First-principles data

transition-state theory on optB88-vdW//r2SCAN+rVV10 run on methyl-terminated amorphous SiO2 with residual OH (2.8 Si-CH3 and 1.4 OH per nm²), a model of SiOCH, reaction O-H* + HfCl4 → O-HfCl3* + HCl, 1.45 nm² supercell, gas pressure 10 Pa (remark: r2SCAN+rVV10 missed its lab check on sticking probabilities; one patch of a glass that a learned potential made; the slab may have a lower form) finished: log10 of the net rate per site in s⁻¹, ignoring competing reactions (150 °C) = 4.0, log10 of the net rate per site in s⁻¹, ignoring competing reactions (250 °C) = 3.6, log10 of the net rate per site in s⁻¹, ignoring competing reactions (350 °C) = 3.0, log10 of the net rate per site in s⁻¹, ignoring competing reactions (450 °C) = 2.6
transition-state theory on rev-vdW-DF2//r2SCAN+rVV10 run on bare Ru(0001), reaction HfCp(NMe2)3 → C11H22HfN3* + H* (by C-H scission; HfCp(NMe2)3 = (cyclopentadienyl)tris(dimethylamido)hafnium) at a full inhibitor layer of butanoic acid (bound by nPrCOOH → C4H7O2* + ½ H2; 6.3 per nm²), 1.57 nm² cell, gas at 10 Pa (remark: not checked against measurements; a surface atom is drawn up, over an unknown barrier; from a constrained structure, not a true saddle; the final products' energy is unknown; with estimated vibrations) finished: log10 of the net rate per site in s⁻¹, ignoring competing reactions (150 °C) = -97.1, log10 of the net rate per site in s⁻¹, ignoring competing reactions (250 °C) = -79.9, log10 of the net rate per site in s⁻¹, ignoring competing reactions (350 °C) = -68.1
transition-state theory on r2SCAN+rVV10 run on a-Si3N4 with an areal density of 4.3 per nm² for NH2 and 4.3 per nm² for NH, reaction NH2* + HCOOH → O2CH* + NH3, 1.16 nm² supercell, gas pressure 10 Pa (remark: this method missed its lab check on sticking probabilities; its edge-sharing tetrahedra may be unusually reactive; one patch of a glass that a learned potential made; the slab has a lower form) finished: log10 of the net rate per site in s⁻¹, ignoring competing reactions (150 °C) = 0.6, log10 of the net rate per site in s⁻¹, ignoring competing reactions (250 °C) = 0.5, log10 of the net rate per site in s⁻¹, ignoring competing reactions (350 °C) = 0.5, log10 of the net rate per site in s⁻¹, ignoring competing reactions (450 °C) = 0.5
transition-state theory on HSE06-D3(BJ)//r2SCAN+rVV10 run on amorphous Si2N2O with 1.7 NH2, 3.4 OH and 3.4 NH per nm², reaction O-H* + MoCl5 → O-MoCl4* + HCl at a full inhibitor layer of (dimethylamino)trimethylsilane (bound by SiMe3(NMe2) + H* → SiC3H9* + C2H7N; 2.5 per nm²), 1.18 nm² cell, gas at 10 Pa (remark: not checked against measurements; its edge-sharing tetrahedra may be unusually reactive; its electronic state is in doubt; one patch of a glass that a learned potential made; the slab has a lower form; with estimated vibrations) finished: log10 of the net rate per site in s⁻¹, ignoring competing reactions (250 °C) = -18.0, log10 of the net rate per site in s⁻¹, ignoring competing reactions (400 °C) = -14.1, log10 of the net rate per site in s⁻¹, ignoring competing reactions (550 °C) = -11.6
transition-state theory on rev-vdW-DF2//r2SCAN+rVV10 run on bare W(110) slab, reaction Mo(C6H6)2 → C12H11Mo* + H* (by C-H scission) at a full inhibitor layer of bis(dimethylamino)dimethylsilane (bound by SiMe2(NMe2)2 → SiC4H12N* + C2H6N*; 1.3 per nm²), 1.48 nm² supercell, gas pressure 10 Pa (remark: not checked against measurements; a structure isn't fully relaxed; assumes that the H is carried off; the inhibitors move aside, over an unknown barrier; with estimated vibrations) finished: log10 of the net rate per site in s⁻¹, ignoring competing reactions (150 °C) = -5.2, log10 of the net rate per site in s⁻¹, ignoring competing reactions (250 °C) = -4.3, log10 of the net rate per site in s⁻¹, ignoring competing reactions (350 °C) = -3.7
transition-state theory on r2SCAN+rVV10 run on TiN (100), bare, reaction RuCp2 → C10H9Ru* + H* (by C-H scission, with the H going to the surface's N; RuCp2 = bis(cyclopentadienyl)ruthenium) at a full inhibitor layer of butanal (bound by butanal → C4H7O* + ½ H2; 5.6 per nm²), less one molecule per cell,, 1.78 nm² supercell, gas pressure 10 Pa (remark: not checked against measurements; a spectator ligand has slipped on or left its metal; an unconfirmed saddle; the product can fall back, so it assumes a further step that takes 1 s; with estimated vibrations) finished: log10 of the net rate per site in s⁻¹, ignoring competing reactions (150 °C) = -45.2, log10 of the net rate per site in s⁻¹, ignoring competing reactions (250 °C) = -38.9, log10 of the net rate per site in s⁻¹, ignoring competing reactions (350 °C) = -34.6
transition-state theory on optB88-vdW//r2SCAN+rVV10 run on amorphous Al2O3 with 7.2 OH per nm², reaction O-H* + Ru(tmm)(CO)3 → O-Ru(CO)3(tmm·H)* (Ru(tmm)(CO)3 = tricarbonyl(trimethylenemethane)ruthenium) at a full inhibitor layer of butylphosphonic acid (bound by BuPO3H2 + OH* → PC4H10O3* + H2O; 5.4 per nm²), less one molecule per cell,, 1.11 nm² cell, gas at 10 Pa (remark: not checked against measurements; from a constrained structure, not a true saddle; one patch of a glass that a learned potential made; the final products' energy is unknown; the reference layer relaxed to a lower form; the slab has a lower form; with estimated vibrations) finished: log10 of the net rate per site in s⁻¹, ignoring competing reactions (150 °C) = -83.4, log10 of the net rate per site in s⁻¹, ignoring competing reactions (250 °C) = -67.8, log10 of the net rate per site in s⁻¹, ignoring competing reactions (350 °C) = -57.2
transition-state theory on optB88-vdW//r2SCAN+rVV10 run on bare Cu(111) slab, reaction [C2H3O2]* + Hf(NMe2)4 → NMe2* + [C2H3O2]Hf(NMe2)3* (Hf(NMe2)4 = tetrakis(dimethylamido)hafnium) at a full inhibitor layer of acetic acid (bound by AcOH → C2H3O2* + ½ H2; 6.7 per nm²), less one molecule per cell,, 1.48 nm² supercell, gas pressure 10 Pa (remark: not checked against measurements; from a constrained structure, not a true saddle; the product can fall back, so it assumes a further step that takes 1 s; the top may be a constrained point on the way into the layer; with estimated vibrations) finished: log10 of the net rate per site in s⁻¹, ignoring competing reactions (150 °C) = -8.4, log10 of the net rate per site in s⁻¹, ignoring competing reactions (250 °C) = -10.3, log10 of the net rate per site in s⁻¹, ignoring competing reactions (350 °C) = -11.6
transition-state theory on optB88-vdW//r2SCAN+rVV10 run on amorphous HfO2 with 6.7 OH per nm², reaction PhPO3H2 → C6H6O3P* + H* (by O-H scission; PhPO3H2 = phenylphosphonic acid), 1.19 nm² cell, gas at 10 Pa (remark: r2SCAN+rVV10 missed its lab check on sticking probabilities; no saddle was found; one patch of a glass that a learned potential made; the product can fall back, so it assumes a further step that takes 1 s) finished: log10 of the net rate per site in s⁻¹, ignoring competing reactions (150 °C) = 4.3, log10 of the net rate per site in s⁻¹, ignoring competing reactions (250 °C) = 4.3, log10 of the net rate per site in s⁻¹, ignoring competing reactions (350 °C) = 2.8, log10 of the net rate per site in s⁻¹, ignoring competing reactions (450 °C) = 0.2